L21 Co2MnSi, (110) plane strained biaxially by +4.5% | HSE06 (remark: without LO-TO splitting) | maximum zone-center phonon frequency (no LO-TO splitting): 341 1/cm
AlCs2Cl5 (space group #107) | r2SCAN+D4 (remark: without LO-TO splitting) | maximum zone-center phonon frequency (no LO-TO splitting): 447 1/cm